Simulation summary

## amorphous HfO2 surface with an OH density of 6.7 nm⁻², MoO2Cl2 adsorbed on a full inhibitor layer of (dimethylamino)trimethylsilane (bound by SiMe3(NMe2) + H* → SiC3H9* + C2H7N; 2.5 per nm²), surface cell area 1.19 nm²
optB88-vdW//r²SCAN+rVV10 results
remark: not checked against measurements; one patch of a glass that a learned potential made
molecular adsorption energy (negative if bound): -1.09 eV

## clean (0001) facet of Ru, tetrakis(dimethylamido)hafnium adsorbed on a full inhibitor layer of trichloro(propyl)silane (bound by Si(nPr)Cl3 → SiC3H7Cl* + 2 Cl*; 1.3 per nm²), less one molecule per cell,, surface cell area 1.57 nm²
rev-vdW-DF2//r²SCAN+rVV10 results
remark: not checked against measurements; the inhibitors move aside, over an unknown barrier
molecular adsorption energy (negative if bound): -3.24 eV

## clean (100) surface of TiN, MoO2Cl2 adsorbed on a full inhibitor layer of 1-hexyne (bound by BuCCH → C6H9* + ½ H2; 5.6 per nm²), surface cell area 1.78 nm²
r²SCAN+rVV10 results
remark: not checked against measurements
molecular adsorption energy (negative if bound): -0.52 eV

## amorphous Si3N4, surface groups: 4.3 NH2/nm² + 4.3 NH/nm², pyrrole adsorbed, surface cell area 1.16 nm²
rev-vdW-DF2//r²SCAN+rVV10 results
remark: not checked against measurements; one patch of a glass that a learned potential made; the slab has a lower form
molecular adsorption energy (negative if bound): -0.72 eV

## clean (110) facet of W, tetrakis(dimethylamido)hafnium adsorbed on a full inhibitor layer of 1,3-diisopropylimidazol-2-ylidene (bound by IiPr → C9H15N2* + ½ H2; 1.3 per nm²), less one molecule per cell,, surface cell area 1.48 nm²
optB88-vdW//r²SCAN+rVV10 results
remark: not checked against measurements; its electronic state is in doubt
molecular adsorption energy (negative if bound): -2.48 eV

## amorphous Si2N2O with 1.7 NH2, 3.4 OH and 3.4 NH per nm², MoOCl4 adsorbed, 1.18 nm² cell
HSE06-D3(BJ)//r²SCAN+rVV10 results
remark: not checked against measurements; one patch of a glass that a learned potential made; the slab has a lower form
molecular adsorption energy (negative if bound): -1.25 eV

## clean (111) facet of Cu, tetrakis(ethylmethylamido)hafnium adsorbed on a full inhibitor layer of acetylacetone (enol) (bound by Hacac → C5H7O2* + ½ H2; 2.7 per nm²), less one molecule per cell,, surface cell area 1.48 nm²
optB88-vdW//r²SCAN+rVV10 results
remark: not checked against measurements
molecular adsorption energy (negative if bound): -1.43 eV

## clean (110) facet of Mo, bis(tert-butylimido)bis(dimethylamido)molybdenum adsorbed on a full inhibitor layer of bis(dimethylamino)dimethylsilane (bound by SiMe2(NMe2)2 → SiC6H17N2* + ½ H2; 2.0 per nm²), surface cell area 1.54 nm²
rev-vdW-DF2//r²SCAN+rVV10 results
remark: not checked against measurements
molecular adsorption energy (negative if bound): -0.66 eV

## amorphous SiO2 with 4.1 OH per nm², WCl5 adsorbed on a full inhibitor layer of bis(dimethylamino)dimethylsilane (bound by SiMe2(NMe2)2 + H* → SiC4H12N* + C2H7N; 2.1 per nm²), less one molecule per cell,, 1.45 nm² cell
HSE06-D3(BJ)//r²SCAN+rVV10 results
remark: not checked against measurements; a better pose may have been missed; one patch of a glass that a learned potential made; the reference layer relaxed to a lower form; the slab has a lower form
molecular adsorption energy (negative if bound): -0.98 eV

## amorphous Al2O3 with 7.2 OH per nm², MoO2Cl2 adsorbed on a full inhibitor layer of chlorotrimethylsilane (bound by SiMe3Cl + H* → SiC3H9* + HCl; 2.7 per nm²), 1.11 nm² cell
HSE06-D3(BJ)//r²SCAN+rVV10 results
remark: not checked against measurements; one patch of a glass that a learned potential made; the slab has a lower form
molecular adsorption energy (negative if bound): -0.73 eV

## clean (0001) facet of Co, bis(cyclopentadienyl)cobalt adsorbed on a full inhibitor layer of acetylacetone (enol) (bound by Hacac → C5H7O2* + ½ H2; 2.7 per nm²), less one molecule per cell,, surface cell area 1.47 nm²
rev-vdW-DF2//r²SCAN+rVV10 results
remark: not checked against measurements
molecular adsorption energy (negative if bound): -1.19 eV

## wurtzite CoO(0001) with 5.7 bridging OH per nm² (a model of cobalt's native oxide), HfCl4 adsorbed on a full inhibitor layer of butanethiol (bound by BuSH + OH* → C4H9S* + H2O; 5.7 per nm²), 1.40 nm² cell
optB88-vdW//r²SCAN+rVV10 results
remark: not checked against measurements; this method nearly closes the oxide's gap
molecular adsorption energy (negative if bound): -0.43 eV